Within r²SCAN, the (11-1) surface of BiRuO4 (space group C2/c) (ending in O over half a plane of Bi and O) is found to have a surface formation energy of 0.79 J/m².
Within r²SCAN, AgVOF4(100) (space group P21/c) (F-terminated, with AgO beneath) is found to have a surface formation energy of 0.25 J/m².
Within r²SCAN, CePt(001) (space group Cmcm) (CePt-terminated, with CePt beneath) is found to have a surface formation energy of 1.18 J/m².
Within r²SCAN, the (110) surface of Hf4FeCo (space group I422) (ending in half a plane of Hf over Hf) is found to have a surface formation energy of 2.07 J/m².
Within r²SCAN, the (0001) surface of SrAgP (space group P63/mmc) (ending in half a plane of Sr over AgP) (remark: The ionisation energy lies outside the usual range, so it may be wrong) is found to have a surface formation energy of 0.98 J/m².
Within r²SCAN, Ba4Ir3O10(010) (space group Cmce) (O-terminated, with Ba and Ir beneath) is found to have a surface formation energy of 0.71 J/m².
manganese aluminum germanide(013) (space group Pnma) (MnAlGe-terminated, with MnAlGe beneath) was studied in r²SCAN, where its surface formation energy equals 0.91 J/m².
Within r²SCAN, cubic Laves phase TmIr2(111) (terminated by a half layer of Ir, with Tm beneath) is found to have a surface formation energy of 2.27 J/m².
Within r²SCAN, olivine-type Mg2GeS4(100) (Mg-terminated, with 2 S beneath) is found to have a surface formation energy of 0.47 J/m².
The (100) surface of TiTe4 (space group P4/mcc) (ending in Te over Te and Ti) was studied in r2SCAN+rVV10, where its surface formation energy equals 0.40 J/m².
cubic beryllium nitride(111) (terminated by 3 Be, with 3 Be and 6 Be beneath) was studied in r²SCAN, where its surface formation energy equals 1.36 J/m².
HfTi2O(110) (space group Cmmm) (terminated by a half layer of O, with Ti beneath) was studied in r²SCAN, where its surface formation energy equals 2.39 J/m².
Within r²SCAN, Sc4GeTe3(100) (space group I4/mmm) (Sc4GeTe3-terminated, with Sc4GeTe3 beneath) is found to have a surface formation energy of 0.45 J/m².
NbIrSi(210) (space group Pnma) (Si-terminated, with Nb beneath) was studied in r²SCAN, where its surface formation energy equals 2.45 J/m².
Within r²SCAN, the (110) surface of V3Sn (space group Pm-3n) (ending in half a plane of Sn over 2 V) is found to have a surface formation energy of 2.13 J/m².
Tb16B4Br23(001) (space group C2/m) (terminated by Br (out of 3 Br), with 2 Br (out of 3 Br) and 2 Tb beneath) was studied in r2SCAN+rVV10, where its surface formation energy equals 0.23 J/m².
The (104) surface of Fe3NiAl4 (space group P4/mmm) (ending in Fe3NiAl4 over Fe3NiAl4) was studied in r²SCAN, where its surface formation energy equals 1.61 J/m².
manganese aluminum(100) (space group Pmma) (MnAl-terminated, with MnAl beneath) was studied in r²SCAN, where its surface formation energy equals 1.60 J/m².
Within r²SCAN, α-LiErO2(103) (Li-terminated, with O and O beneath) is found to have a surface formation energy of 1.10 J/m².
Within r2SCAN+rVV10, BiInTe(101) (space group Pnma) (Te-terminated, with InTe beneath) is found to have a surface formation energy of 0.42 J/m².
silver vanadium phosphorus oxide(100) (space group C2/m) (O-terminated, with O beneath) was studied in r²SCAN, where its surface formation energy equals 0.42 J/m².
lanthanum silver oxysulfide(102) (space group P4/nmm) (AgO-terminated, with S beneath) was studied in r²SCAN, where its surface formation energy equals 0.68 J/m².
HgGeSe(100) (space group P21/m) (Hg-terminated, with Se beneath) was studied in r2SCAN+rVV10, where its surface formation energy equals 0.37 J/m².
NbCoP(001) (space group Pnma) (Nb-terminated, with P beneath) was studied in r²SCAN, where its surface formation energy equals 2.57 J/m².